| Compound | Symmetry | Case | Method | Remark | Result |
|---|---|---|---|---|---|
| Ir2Al8Ge | C2/m | (010) surface, 14.2 Å film | r2SCAN+SOC | - | density of states within about 0.2 eV of the Fermi level 0.305 states/eV per atom |
| V2MoCr(110) slab | P4/mmm, tetragonal | t_film = 6.3 Å | r2SCAN+rVV10 | - | density of states within about 0.2 eV of the Fermi level 1.182 states/eV per atom |
| ScHfRuCo(110) slab | P4mm, tetragonal | t_film = 4.5 Å | GGA-PBEsol | - | density of states within about 0.2 eV of the Fermi level 0.836 states/eV per atom; largest spin moment on one atom 0.000 μB |
| YRh2Sn(100) slab | I4/mmm, tetragonal | t_film = 6.7 Å | HSE06 | doubtful | density of states within about 0.2 eV of the Fermi level 0.528 states/eV per atom |
| B2 YAl(110) slab | - | t_film = 10.1 Å | HSE06 | - | density of states within about 0.2 eV of the Fermi level 0.389 states/eV per atom |
| Au3Sb2 | Pbam | (010) surface, 8.4 Å film | r²SCAN | - | density of states within about 0.2 eV of the Fermi level 0.407 states/eV per atom |
| BaScSn(100) slab | P4/nmm, tetragonal | t_film = 9.9 Å | GGA-PBEsol | - | density of states within about 0.2 eV of the Fermi level 1.454 states/eV per atom |
| CaRuSn | - | (100) film, about 9 Å thick (on the ordered crystal's own axes) | LDA | - | density of states within about 0.2 eV of the Fermi level 0.703 states/eV per atom |
| ScPd2In7(100) slab | I4/mmm, tetragonal | t_film = 6.8 Å | BEEF-vdW | - | density of states within about 0.2 eV of the Fermi level 0.666 states/eV per atom |
| ScZr8 | - | (001) film, about 9 Å thick, with Hf for the outermost Sc | r²SCAN | - | density of states within about 0.2 eV of the Fermi level 1.355 states/eV per atom |
| Pt5Pd4 | Immm | (010) surface, 4.1 Å film | GGA-PBEsol | - | density of states within about 0.2 eV of the Fermi level 2.743 states/eV per atom |
| PtGaSi | - | (101)-oriented film, approximately 10 Å thick, indexed in the unit cell of the ordered structure | MS-PBEl | doubtful | density of states within about 0.2 eV of the Fermi level 0.454 states/eV per atom |